First-principles data

N_O in amorphous Ga-Zn oxide (Ga:Zn = 1:2), 0 charge state, N coordinated to one Ga at 1.82 Å and two Zn at 1.91 and 1.95 Å by DFT-r2SCAN (remark: a learned potential made the glass) => Bader charge on that N atom -1.15 e